Within PET-MAD-S 1.6 (machine-learned potential), a gallium atom occupying a boron lattice site in AsB2Ir5Mg2 [#127] (1-in-12 replacement) is found to have a substitution energy E_sub of 1.68 eV.
Within PBEsol, an iron atom occupying a cobalt lattice site (next to 4 Co, 4 Ru and 4 Ta) in Co3Ru3Ta2 [#115] (1-in-12 replacement) is found to have a substitution energy E_sub of 0.23 eV.
Within PBEsol, a selenium atom occupying a silver lattice site in β-silver aluminate (1-in-8 replacement) is found to have a substitution energy E_sub of 1.56 eV.
Within PBEsol+D3, a germanium atom occupying an aluminum lattice site in Al2Bi2O7Sr [#155] (1-in-8 replacement) (remark: doubtful: it includes the strain energy of another functional's geometry) is found to have a substitution energy E_sub of 4.44 eV.
Within HSE06, a zinc atom occupying a rhodium lattice site in RhTi2 [#139] (1-in-9 replacement) is found to have a substitution energy E_sub of 2.19 eV.
A silicon atom occupying a sulfur lattice site in hexagonal gallium(II) sulfide (1-in-16 replacement) was studied in TM (remark: doubtful: it includes the strain energy of another functional's geometry), where its substitution energy E_sub equals 3.65 eV.
Within r2SCAN, a lithium atom occupying a palladium lattice site in BaGa6Pd [#123] (1-in-4 replacement) is found to have a substitution energy E_sub of 1.40 eV.
An arsenic atom occupying a titanium lattice site in rock-salt titanium carbide [#225] (1-in-16 replacement) was studied in PET-MAD-S 1.6 (machine-learned potential), where its substitution energy E_sub equals 6.40 eV.
Within HSE06, a scandium atom occupying a niobium lattice site (next to 3 In, 12 Mn and 1 Nb) in FeInMn7Nb3 [#156] (1-in-9 replacement) (remark: doubtful: the cells may differ in a second way, such as a distortion that only some of them made, so their differences needn't come from the stated change) is found to have a substitution energy E_sub of -0.18 eV.
Substitutional chlorine (site 1 of 2) in graphite (carbon) [#194] (1-in-48 replacement) was studied in PET-MAD-S 1.6 (machine-learned potential) (remark: doubtful: it includes the strain energy of another functional's geometry), where its substitution energy E_sub equals 9.24 eV.
Within PET-OMAD-S (machine-learned potential), a bismuth atom occupying a copper lattice site in stannite-type copper cadmium tin sulfide (1-in-8 replacement) is found to have a substitution energy E_sub of 1.97 eV.
Within vdW-DF3-opt2, a zinc atom occupying an arsenic lattice site in AsAu2Ba2Sn [#187] (1-in-4 replacement) (remark: doubtful: it includes the strain energy of another functional's geometry) is found to have a substitution energy E_sub of 0.96 eV.
Within PBEsol, an iridium atom occupying a vanadium lattice site in A15 PdV3 [#223] (1-in-24 replacement) is found to have a substitution energy E_sub of -0.75 eV.
A silicon atom occupying an aluminum lattice site (site 1 of 3) in Al3Ga3P5Sb [#156] (1-in-9 replacement) was studied in PET-OMat-S+D3(BJ) (machine-learned potential), where its substitution energy E_sub equals 1.48 eV.
A mercury atom occupying an indium lattice site in Ag2BiInS4 [#31] (1-in-4 replacement) was studied in r²SCAN+rVV10 (remark: doubtful: it includes the strain energy of another functional's geometry), where its substitution energy E_sub equals 2.28 eV.
A zinc atom occupying a silicon lattice site in Sc3SiTe2 [#12] (1-in-6 replacement) was studied in PET-OMAD-S (machine-learned potential), where its substitution energy E_sub equals 1.83 eV.